Computed values

| compound | symmetry | case | method | result |
|---|---|---|---|---|
| Ag3Sb | Pmmn | +1% biaxial strain in the (010) plane | LDA | density of states within about 0.2 eV of the Fermi level 0.232 states/eV per atom |
| ordered Cd$_{0.2}$Hg$_{0.8}$Se | #44 | - | r²SCAN | volume 30 Å³ per atom |